rev-vdW-DF2 run on C2 W1 in P6_222 (remark: doubtful: it includes the strain energy of another functional's geometry) finished: ΔE_f = 1.1 eV per atom
DFT (PBEsol) run on Ga2Al4As3Sb3 in Cm finished: ΔE_f = -0.2 eV per atom
PET-OMat-S (machine-learned potential) run on B4 Nb3 V1 in Pm finished: ΔE_f = -0.7 eV per atom
LAK run on O2 Sn1 Sr1 in Cmc2_1 (remark: doubtful: it includes the strain energy of another functional's geometry) finished: ΔE_f = -2.1 eV per atom
PBE+U run on Cs3 F5 Mn1 in P4/mbm finished: ΔE_f = -2.9 eV per atom
PET-OMat-S (machine-learned potential) run on Cu6InSn in Pmm2 finished: ΔE_f = 0.3 eV per atom
MACE-MPA-0 (machine-learned potential) run on Al1 Eu1 Pt1 Zn2 in Imm2 finished: ΔE_f = -0.6 eV per atom
PET-OMAD-S (machine-learned potential) run on N8 Sn3 Ti3 in P-6 finished: ΔE_f = -0.6 eV per atom
MACE-MPA-0 (machine-learned potential) run on B1 N2 Sc1 in R3m finished: ΔE_f = -0.7 eV per atom
DFT (PBEsol) run on Cs2Pb2Cl3Br3 in P4mm finished: ΔE_f = -1.5 eV per atom
revPBE run on NaLuS2 in R-3m finished: ΔE_f = -1.8 eV per atom
DFT (PBEsol) run on CoFe in Cmmm finished: ΔE_f = 0.0 eV per atom
PET-OMAD-S (machine-learned potential) run on TaGe2 (tantalum digermanide) in Fddd finished: ΔE_f = -0.3 eV per atom
PET-OMAD-S (machine-learned potential) run on Sr2NCl in R-3m finished: ΔE_f = -1.5 eV per atom
PET-OMAD-S (machine-learned potential) run on Sc2 Se1 Te2, nanosheet finished: ΔE_f = -1.3 eV per atom
PET-OMAD-S (machine-learned potential) run on C4 Si3 Ti1 in P3m1 finished: ΔE_f = -0.2 eV per atom